| compound | case | functional | remark | result |
|---|---|---|---|---|
| (0001) surface of α-quartz SiO2 bearing 9.7 geminal silanols per nm² | one impact of a neutral 25 eV Ar atom, incident along the normal, aimed at a point 0.1 Å from the highest Si atom, on a line that passes 1.36 Å from O at the top and 1.42 Å from O 0.2 Å below the top, slab at 0 K, depths below the host's highest atom, negative above it | r2SCAN molecular dynamics | one trajectory, not a mean | projectile depth at 60.6 fs -0.63 Å; projectile depth at 84.6 fs -1.12 Å; projectile depth at 108.6 fs -1.63 Å; projectile depth at 132.6 fs -2.14 Å; projectile depth at 156.2 fs -2.65 Å |
| bare Si(100), with buckled dimers (p(2×2)) | one impact of a neutral 25 eV Br atom, incident along the normal, on a line that passes 1.79 Å from Si at the top and 0.84 Å from Si 1.4 Å below the top, slab at 0 K, depths below the host's highest atom, negative above it | r2SCAN molecular dynamics | one trajectory, not a mean | projectile depth at 1.1 fs -3.51 Å; projectile depth at 9.1 fs -2.88 Å; projectile depth at 17 fs -2.25 Å; projectile depth at 24.8 fs -1.62 Å; projectile depth at 32.6 fs -0.99 Å; projectile depth at 38.5 fs -0.54 Å |